Ga13C2 [R-3m]; PET-OMat-S (machine-learned potential); shear modulus (Hill average): 34.16 GPa; Young's modulus (Hill average): 85.73 GPa; elastic constant C11: 98.90 GPa; elastic constant C12: 36.47 GPa; elastic constant C13: 29.88 GPa; elastic constant C33: 137.9 GPa
A15 Ta3Au [Pm-3n], +1.2% uniaxial strain along [110]; DFT-r2SCAN; density of states within about 0.2 eV of the Fermi level: 1.370 states/eV per atom; energy relative to the unstrained cell: 0.997 meV/atom; uniaxial stress, positive in tension: 1.726 GPa